Computed values

trigonal Se (P3_121), biaxially strained by -1.2% in the (0001) plane by PBE+D3(BJ) → min. optical phonon freq. at Γ (imag. as negative) 129.9 cm^-1
trigonal Bi3Ga2In (P3m1) by PBEsol → density ρ 7.223 g/cc, average nearest-neighbor distance ⟨d_NN⟩ 2.768 Å, unit cell dimension a 4.560 Å, lattice parameter c 11.25 Å, average of the 4 shortest interatomic distances from the Bi site 2.801 Å
rhombohedral Sc2Lu3N5 (R-3m) by PBEsol → enthalpy of formation -2.27 eV atom⁻¹
orthorhombic Zn3STe2 (C222) by AM05 → electron effective mass 0.11 m0
trigonal Mo3Zr3C2N4 (P-3m1) by PBEsol → DOS near E_F (about ±0.4 eV) 0.485 states/eV per atom, Voigt–Reuss–Hill shear modulus 100.0 GPa, Young's modulus (Voigt–Reuss–Hill average) 267.5 GPa, C11 416.0 GPa, C12 158.1 GPa, C13 188.3 GPa
C49-TiSi2 by PW91 (remark: doubtful: it includes the strain energy of another functional's geometry) → structural energy difference relative to the Fddd form -7.64 meV atom⁻¹
monoclinic TiCo3Cs2F12 (C2/m) by r2SCAN → largest on-site spin moment 2.750 μB
cubic TaC (Fm-3m), in the ZrC lattice by LDA → DOS near E_F (about ±0.2 eV) 0.368 states/eV per atom, ⟨v_F⟩ 8.539 10⁵ m/s